First-principles data

r2SCAN+rVV10 gives ferroelectric orthorhombic (Pca2_1) Hf0.5Zr0.5O2(111) sandwiched between short-circuited Ir(111) electrodes (6 cation planes thick, ordered alloy, fcc Ir strained to fit the film, abrupt single-domain model, polarization counted from cubic fluorite, with 1/2 N added for each outermost cation at its top interface, polarized away from the top interface, at the interface that the polarization points away from) (remark: not checked against measurements) an areal number density of film N to electrode Ir contacts of 13.3 per nm², a smallest interatomic separation between film-side N and electrode-side Ir of 1.92 Å, an average N(film)–Ir(electrode) contact distance of 1.98 Å, an areal number density of film O to electrode Ir contacts of 4.4 per nm², a smallest interatomic separation between film-side O and electrode-side Ir of 2.05 Å and an average O(film)–Ir(electrode) contact distance of 2.08 Å.